Computed values

r²SCAN predicts that a neutral Sb-on-Zn antisite in Ca3Au2Zn2Sb4 [P-3m1] (44-atom cell, from the pure elements) has an E_f of 1.66 eV.
GGA-PBEsol gives a (100)-oriented surface of VFr2OF5 [I4mm, No. 107] (9.5 Å slab) (remark: doubtful: the cell isn't fully relaxed) a calculated minimum vertical band gap of 2.694 eV.